[PBEsol on HSE06 geometries] monoclinic hafnia in P2_1/c, no. 14, defect pair of Sc replacing Hf and Sc replacing Hf (Sc_Hf–Sc_Hf), charge -1, spin 1/2, about C1 symmetry, nucleus: O with 3 Hf at 2.04 to 2.18 Å, 2.71 Å from the atom with the most spin (remark: this charge is never the stable one; the sign means little, as η is near 1): ¹⁷O quadrupole coupling constant = 1.20 MHz
[DFT-HSE06] HfZrO4 (HZO) in Cmmm, no. 65, Be replacing Hf (Be_Hf) (remark: this charge state isn't settled): closest beryllium–oxygen distance, charge state +2 = 1.58 Å, magnitude of the Be displacement from its lattice site for defect charge +2 = 0.84 Å, closest beryllium–oxygen distance, charge state +1 = 1.57 Å, magnitude of the Be displacement from its lattice site for defect charge +1 = 1.19 Å, closest beryllium–oxygen distance, charge state -2 = 1.59 Å, magnitude of the Be displacement from its lattice site for defect charge -2 = 1.07 Å
[rev-vdW-DF2 on r2SCAN+rVV10 geometries] TiSi2O6 with an amorphous structure, one CH4 molecule, at one cell's bottleneck, in a ring of 2 Ti, 5 Si and 7 O atoms, centred 1.8 Å from the nearest atom of the undisturbed glass, closest contact H to O 1.99 Å (remark: not checked against measurements; a learned potential made the glass; bonds of the glass change; a lower path may be missing): permeation barrier (highest point on the lowest-barrier path through the glass, relative to the free gas) = 1.46 eV, bottleneck energy of the easiest diffusion path through the glass, relative to the most stable site = 1.70 eV
[DFT-r2SCAN] amorphous In-Ga-Zn oxide (In:Ga:Zn = 1:2:1), O atom (bonded to 1 In and 2 Ga; 3.86 Å from the defect) at interstitial H (charge -1; as H on metal; nearest metals In at 1.7 Å, Ga at 2.5 Å, Ga at 3.1 Å, Ga at 3.1 Å and In at 3.2 Å) (remark: such values missed their lab check; a learned potential made the glass; usually not the lowest form at this charge): C_Q (e²qQ/h) of ¹⁷O = 5.82 MHz, electric field gradient asymmetry parameter = 0.16
[r2SCAN with HSE06 band edges] α-aluminium fluoride in R-3c, no. 167, Pb replacing Al (Pb_Al) (remark: spin-orbit coupling matters here, and is left out; the host's gap may be too narrow; this method missed its lab check): transition level ε(0/+) measured from the VBM = 4.23 eV, transition level ε(0/+) measured down from the CBM = 6.29 eV, transition level ε(-/0) measured from the VBM = 5.10 eV, transition level ε(-/0) measured down from the CBM = 5.42 eV
[HSE06-D3(BJ)//r2SCAN+rVV10] H-covered AlN(0001), neutral Y atom on Al's site, H on three top atoms in four, 1.00 nm² cell (remark: includes a rearrangement of the surface; its k-points omit Γ, so the gap may be too wide): theoretical gap of the thin slab with its surface states (with Y in the top atomic layer (a covered site)) = 5.02 eV, highest occupied level of the slab (with Y in the top atomic layer (a covered site), relative to vacuum) = -7.88 eV, lowest unoccupied level of the slab (with Y in the top atomic layer (a covered site), relative to vacuum) = -2.86 eV, theoretical gap of the thin slab with its surface states (with Y in the top atomic layer (a threefold site)) = 5.04 eV, highest occupied level of the slab (with Y in the top atomic layer (a threefold site), relative to vacuum) = -7.83 eV, lowest unoccupied level of the slab (with Y in the top atomic layer (a threefold site), relative to vacuum) = -2.80 eV
[DD-r2SCAN] anatase titanium dioxide in I4_1/amd, no. 141, Cr replacing Ti (Cr_Ti), net spin 2 μB at charge +2 and 1 μB at charge +1 (remark: the same atoms are lower as another defect; the spin is unsure): configuration coordinate displacement ΔQ for the +2/+1 transition = 2.32 amu^½ Å, ΔR_max between charge states +2 and +1 = 0.20 Å
[DFT-PBEsol] (101)-oriented alpha-cristobalite SiO2 with 4.9 Q3 Si-OH surface sites per nm², band of the O-H stretch of hydrogen-bonded OH bonded to Si (one mode per cell) at the reacting site after the step O-Hf(C5H5)(NMe2)(OH)* + H2O → O-Hf(C5H5)(OH)2* + HNMe2 (earlier: HfCp(NMe2)3 binds at O-H and loses NMe2 as HNMe2, then H2O replaces the grafted group's NMe2 with OH, releasing HNMe2), 1.6 nm² cell (remark: such values missed their lab check in r2SCAN+rVV10; the product may have lower forms): ω_harm = 3078 1/cm
[r2SCAN+rVV10] anatase TiO2 with 1 Lu for Ti and 1 interstitial H in 16 formula units, lowest arrangement found, stress-free, space group Pm (remark: not checked against measurements): CN_eff(Lu) = 5.9, maximum deviation of lutetium from its ideal crystallographic position = 0.02 Å, maximum deviation of oxygen from its ideal crystallographic position = 0.49 Å, mean bond distance around H = 0.974 Å, shortest bond distance involving hydrogen = 0.974 Å, CN_eff(H) = 1
[harmonic transition-state theory on rev-vdW-DF2] reaction Ti(N(CH3)2)2Cl2* → Ti(N(CH3)2)2Cl* + Cl* on Al-terminated γ-TiAl(110) precovered with 3.7 CH3CH(CH2)CH3 per nm², 1.37 nm² cell (remark: this method missed its lab check on clean surfaces' barriers; the surface itself rearranges; the layer rearranges into a higher form than its reference, and a lower one may exist; may include a further rebuilding of the surface; getting through the layer probably has a higher barrier; may be too fast, as any rise to the separated fragments isn't counted): log10(k_f/s⁻¹) at 200 °C = -11.2, log10(k_f/s⁻¹) at 300 °C = -7.8, log10(k_f/s⁻¹) at 400 °C = -5.4, log₁₀ of the reaction probability per gas-surface collision at 300 °C, without blocking by the layer = -21.3
[DFT-r2SCAN] amorphous InGaZnO4 (cooled at 3 K/ps), In atom (with a share of the trapped electrons; neighbours O at 2.22, 2.22, 2.25, 2.50 and 2.58 Å; nearest metal In at 2.86 Å; 1.9 Å from the defect) at an O vacancy (charge 0; the missing O was bonded to 2 In and 2 Zn; nearest metals In at 1.9 Å, In at 1.9 Å, Zn at 2.2 Å, Zn at 2.3 Å and Ga at 3.4 Å) (remark: a learned potential made the glass): number of s electrons gained within the atom's sphere on introducing the defect = 0.14
[HSE06 (relaxed in HSE06)] H interstitial in amorphous In-Sn-O (In:Sn = 1:1) (remark: a learned potential made the glass; not checked against measurements; the RPA puts such levels lower in energy; some of its traps are shallow in r2SCAN, and may ionise in a larger cell): SD of the (+1/-1) CTL over sites = 0.23 eV, standard deviation of the (+1/-1) charge transition level over sites, after any downhill hop in each charge state = 0.24 eV
[DFT-r2SCAN] C in Fd-3m, B on C's site next to S on C's site, in its lowest form at each charge: lowest principal elastic dipole moment at charge +1 and E_F = E_v (positive sign: defect expands the lattice) = 24.1 eV, intermediate principal double-force moment of the defect (elastic dipole, positive = expansive), charge +1, Fermi level at the top of the valence band = 25.9 eV, largest eigenvalue of the defect force-dipole tensor at charge +1, with the Fermi level at the valence band edge (positive when the defect expands the lattice) = 25.9 eV
[DFT-r2SCAN] amorphous Ga-Zn oxide (Ga:Zn = 5:1), O atom (bonded to 2 Ga and 1 Zn; 2.46 Å from the defect) at interstitial H (charge -1; as H on metal; nearest metals Ga at 1.5 Å, Zn at 2.1 Å, Ga at 2.5 Å, Ga at 2.8 Å and Ga at 2.9 Å) (remark: such values missed their lab check; a learned potential made the glass; usually not the lowest form at this charge): C_Q (e²qQ/h) of ¹⁷O = 5.39 MHz, electric field gradient asymmetry parameter = 0.28
[HSE06 on r2SCAN geometries] BN (boron nitride) in F-43m, no. 216, Be replacing B at a full screw dislocation, Burgers vector 1/2⟨110⟩, line along ⟨110⟩, lowest core structure found, one defect per 10.2 Å of line (remark: the same calculation in r2SCAN missed its lab check in Si): defect–dislocation binding energy for q = -1, positive for attraction = 0.72 eV
[r2SCAN+rVV10] amorphous Si2N2O with 1.7 NH2, 3.4 OH and 3.4 NH per nm², etch step (*NH)2(*O)Si(OH) + H2O(g) → (*NH)2Si(OH)2 + *OH (H2O breaking the Si-O back bond), at the Si that starts bonded to O at 1.62, O at 1.66, N at 1.70 and N at 1.73 Å, whose 1.66 Å bond breaks, 1.18 nm² cell (remark: this method missed its lab check on barriers; a lower path may exist; its edge-sharing tetrahedra may be unusually reactive; one patch of a glass that a learned potential made; one site of one small amorphous model; the surface is metastable, as it has a lower form): forward barrier from the adsorbed state = 2.19 eV, transition-state energy relative to the separated reactants = 1.45 eV, reverse activation energy = 1.98 eV
[rev-vdW-DF2//r2SCAN+rVV10] BaF2 bulk phase in Fm-3m, etch reaction BaF2(s) + CO(g) → BaF2(CO)(g) (remark: only r2SCAN+rVV10 has a lab check's verdict): energy change of the overall reaction per etched atom = 3.45 eV
[rev-vdW-DF2] elementary step WCl5(ads) + Si(ads) → WCl4(ads) + SiCl(ads) on Si-terminated tetragonal WSi2(112) at a precoverage of 14.5 Si nm⁻², 1.24 nm² cell (remark: this method puts whole depositions too far uphill; the surface itself rearranges; an adsorbed state may be short-lived; the layer rearranges into a lower form than its reference; the search may have missed a lower arrangement of the layer): ΔE_r (each adsorbed species calculated separately) = -0.65 eV
[HSE06-D3//r2SCAN+rVV10] O3 on fluorinated cubic bixbyite In2O3(111) at 10.1 F nm⁻², coverage 0.56 per nm², intact (remark: not checked against measurements; one of several forms of this termination): adsorption energy, defined as E(adsorbate/surface) − E(surface) − E(free adsorbate) = -0.38 eV
[PBE0-D3(BJ)//ωB97X-D3(BJ)] the gas-phase abstraction TaBr5 + GeH3 → TaBr4 + GeH3Br (remark: the same calculation in ωB97M-V missed its lab check on transition metals' reaction enthalpies; strong spin-orbit coupling is left out): ΔH_rxn at 298 K = -76.7 kJ/mol
[r2SCAN+rVV10] monoclinic HfO2, space group P21/c, with Sr on 3.12% and Ta on 6.25% of cation sites, stress-free, one quasi-random Hf29Ta2SrO64 cell: Q_Bader(Ta), mean = 3.04 e, Q_Bader(Hf), mean = 2.72 e, Q_Bader(Sr), mean = 1.58 e, Q_Bader(O), mean = -1.35 e
[RPBE//rev-vdW-DF2] the reaction cyclo[C(CH3)(SiCl3)CHCHCHCH]* → cyclo[C(CH3)(SiCl2)CHCHCHCH]* + Cl* on Si-terminated HfSi(210) (axes b < c < a) (remark: not checked against measurements): ΔE_r (each adsorbed species calculated separately) = -1.54 eV
[LAK on r2SCAN geometries] amorphous In-Ga oxide (In:Ga = 1:1), O atom (bonded to 2 In and 1 Ga; to 3 In and 1 Ga without the defect; 2.77 Å from the defect) at interstitial H (charge -1; as a hydroxyl; nearest metals Ga at 2.3 Å, Ga at 2.6 Å, In at 2.6 Å, In at 2.9 Å and Ga at 3.1 Å) (remark: such values missed their lab check; a learned potential made the glass; metals trap two of the electrons, and in HSE06 such forms are almost never as stable as charge +1; includes a lasting rearrangement of the glass): C_Q (e²qQ/h) of ¹⁷O = 3.68 MHz
[rev-vdW-DF2] MoI4 on Mo(110) with 5.3 preadsorbed I atoms per nm², 1.12 nm² cell (remark: an adsorbed state may be short-lived): net charge of the adsorbed species by Bader analysis = -0.14 e, adsorption-induced work function shift Δφ = 0.41 eV, highest unscaled harmonic adsorbate frequency ω_max = 255 1/cm
[r2SCAN+rVV10//rev-vdW-DF2] SiH3CH3* on Mo3Si(110) (Si-terminated) with 5.9 I per nm² pre-adsorbed, 1.35 nm² cell (remark: a rough estimate, and no saddle; the path's top lies elsewhere): E_barrier for adlayer penetration, from the gas phase = 1.19 eV
[TASK on r2SCAN geometries] 4H-SiC (P63mc) doped with vanadium to 1.3×10²¹ cm⁻³ (2.78% of the carbon sites), periodic array of neutral dopants, site beside 4 Si (hexagonal), at the undoped r2SCAN lattice, site symmetry m, no spin-orbit coupling (remark: not checked against measurements; another form is close in energy, and other methods may prefer it): theoretical mean energy of the second-lowest minority-spin V d level in the gap (above the valence band edge) = 1.99 eV, theoretical bottom of the second-lowest minority-spin V d level in the gap (above the valence band edge) = 1.91 eV, theoretical top of the second-lowest minority-spin V d level in the gap (above the valence band edge) = 2.04 eV, filling of the second-lowest minority-spin V d level in the gap = 100 %, share on V of the second-lowest minority-spin V d level in the gap = 60 %
[r2SCAN+rVV10] (110)-oriented MgF2 surface, ligand transfer F* + GeCl4 → Cl* + GeFCl3, which hands Cl to a top Mg atom (originally bonded to 5 F), 1.58 nm² cell (remark: not checked against measurements; the ligand ends on another atom): net reaction energy including product desorption, relative to the separated reactants = 0.42 eV
[B3LYP-D4/C-PCM] the first intermediate in the aqueous cleavage of the Si-F bond of Si(SiH3)3-F (a cluster model of silicon after a halogen's etch) by water, 2 further explicit waters, in pure water, associative path; at this point: adduct: d(Si–F) for the bond to the leaving group = 1.762 Å, Si–O bond distance (new bond) = 1.805 Å, entering group–reaction centre–leaving group bond angle = 82 deg
[G0W0@ωB97X-D3(BJ)//ωB97X-D3(BJ)] gaseous MoCp2F, name: bis(cyclopentadienyl)fluoromolybdenum (remark: not checked against measurements): BE of occupied level 19 (levels counted from the highest, degeneracies grouped) = 17.7 eV, BE of occupied level 20 (levels counted from the highest, degeneracies grouped) = 18.1 eV, BE of occupied level 21 (levels counted from the highest, degeneracies grouped) = 18.4 eV, BE of occupied level 22 (levels counted from the highest, degeneracies grouped) = 22.8 eV, BE of occupied level 23 (levels counted from the highest, degeneracies grouped) = 27.1 eV, BE of occupied level 24 (levels counted from the highest, degeneracies grouped) = 32.7 eV
[DD-r2SCAN] hexagonal La2O3 in P-3m1, F on O's site, on the O site with 6 La neighbours at a mean 2.73 Å, net spin 0 μB at charge +1 and 1 μB at charge 0: configuration coordinate displacement ΔQ for the +1/0 transition = 2.67 amu^½ Å, ΔR_max between charge states +1 and 0 = 0.10 Å
[r2SCAN+rVV10 with HSE06 band edges] GaAlSb2 in P-4m2, no. 115, Ta interstitial (Ta_i), an ordered alloy, in the growth that favours it most, with chemical potentials relative to the elements of -0.41 eV for Ta (remark: a lower state may be missing; the defect may not keep this charge in a larger cell; not checked against measurements): energy of formation for net charge -2 with the electron chemical potential at the VBM = 7.02 eV
[r2SCAN + T-matrix and Boltzmann transport] GaAs (gallium arsenide), Hf replacing Ga (Hf_Ga), neutral, 1 unpaired electron, 1e20 defects/cm³ (remark: this method missed its lab check; leaves out scattering by the defect's spin or reorientation; the force constants are rough; sensitive to a small gap between the defect's levels): ⟨τ_ph-def⁻¹⟩ at 0.5 THz (IFC perturbation only) = 0.12 ns⁻¹, ⟨τ_ph-def⁻¹⟩ at 1 THz (IFC perturbation only) = 2.2 ns⁻¹, ⟨τ_ph-def⁻¹⟩ at 1.5 THz (IFC perturbation only) = 14 ns⁻¹, ⟨τ_ph-def⁻¹⟩ at 2 THz (IFC perturbation only) = 73 ns⁻¹, ⟨τ_ph-def⁻¹⟩ at 3 THz (IFC perturbation only) = 48 ns⁻¹, ⟨τ_ph-def⁻¹⟩ at 4 THz (IFC perturbation only) = 3.7 ns⁻¹